| Formula | Symmetry | Case | Theory | Remark | Lowest plasmon energy ħω_p (highest-conductivity or averaged polarization) [eV] |
|---|---|---|---|---|---|
| Tm2Ta2C3 | C2/m | - | r2SCAN, for the best-conducting or the mean polarisation | above a zero of ε1 at 1.28 eV that is too damped to count | 17.67 |
| Fe3Pd8 | I4/mmm | - | r2SCAN, for the best-conducting or the mean polarisation | - | 8.14 |
| Sc4SbS2 | C2/m | - | r2SCAN+rVV10, for the best-conducting or the mean polarisation | above a zero of ε1 at 0.35 eV that is too damped to count | 16.87 |
| Y4BSe3 | R-3m | - | r2SCAN, for the best-conducting or the mean polarisation | above a zero of ε1 at 2.05 eV that is too damped to count | 16.62 |
| Nd₂Ni₂In | P4/mbm | - | r2SCAN+rVV10, for the best-conducting or the mean polarisation | above a zero of ε1 at 1.23 eV that is too damped to count | 13.03 |
| α-Sr2CrO4 | I4/mmm | - | r2SCAN, for the best-conducting or the mean polarisation | - | 0.83 |
| Ta₅Ge₃ | I4/mcm | - | r2SCAN, for the best-conducting or the mean polarisation | above a zero of ε1 at 0.93 eV that is too damped to count | 20.98 |
| NbMoC | Fdd2 | - | r2SCAN+rVV10, for the best-conducting or the mean polarisation | above a zero of ε1 at 1.61 eV that is too damped to count | 23.31 |
| Sc₄BiS₂ | Cmcm | - | r2SCAN, for the best-conducting or the mean polarisation | above a zero of ε1 at 0.40 eV that is too damped to count | 17.19 |
| C54 titanium disilicide | Fddd | - | r2SCAN, for the best-conducting or the mean polarisation | above a zero of ε1 at 1.10 eV that is too damped to count | 19.40 |
| MnFe₄Ga | P1̄ | - | r2SCAN, for the best-conducting or the mean polarisation | above a zero of ε1 at 6.27 eV that is too damped to count | 15.97 |
| Co2CuGe2 | Pnma | wavelength: 633, thickness: 10 | r2SCAN, for the best-conducting or the mean polarisation | above a zero of ε1 at 2.41 eV that is too damped to count | 18.13 |
| Fe₇Ni₅ | P4/mmm | - | r2SCAN, for the best-conducting or the mean polarisation | above a zero of ε1 at 1.29 eV that is too damped to count | 12.02 |
| La₄GeP₂ | I4̄2d | - | r2SCAN, for the best-conducting or the mean polarisation | above a zero of ε1 at 0.89 eV that is too damped to count | 13.97 |
| Sc₃S₄ | R3m | - | r2SCAN, for the best-conducting or the mean polarisation | above a zero of ε1 at 1.08 eV that is too damped to count | 7.91 |
| Sc₂InS | R3̄m | - | r2SCAN+rVV10, for the best-conducting or the mean polarisation | above a zero of ε1 at 4.11 eV that is too damped to count | 7.17 |
| Sr2NiSi | R3m | wavelength: 555, thickness: 200 | PBEsol, for the best-conducting or the mean polarisation | above a zero of ε1 at 3.42 eV that is too damped to count | 10.53 |
| perovskite SrIrO₃ | Pnma | - | r2SCAN, for the best-conducting or the mean polarisation | - | 1.13 |
| MgTi₄O₈ | F4̄3m | wavelength: 633, thickness: 10 | PBEsol, for the best-conducting or the mean polarisation | above a zero of ε1 at 0.75 eV that is too damped to count | 11.42 |
| Lu2AsTe | R-3m | wavelength: 633, thickness: 10 | r2SCAN, for the best-conducting or the mean polarisation | above a zero of ε1 at 1.52 eV that is too damped to count | 16.98 |
| In₃Te₄ | R3̄m | - | r2SCAN, for the best-conducting or the mean polarisation | above a zero of ε1 at 0.91 eV that is too damped to count | 14.53 |
| Th₂GeBr₂ | R3̄m | - | r2SCAN, for the best-conducting or the mean polarisation | above a zero of ε1 at 1.54 eV that is too damped to count | 11.12 |
| ScRuSn | I4/mmm | - | r2SCAN, for the best-conducting or the mean polarisation | above a zero of ε1 at 0.74 eV that is too damped to count | 14.26 |
| LaC | P1̄ | - | r2SCAN, for the best-conducting or the mean polarisation | above a zero of ε1 at 2.72 eV that is too damped to count | 12.54 |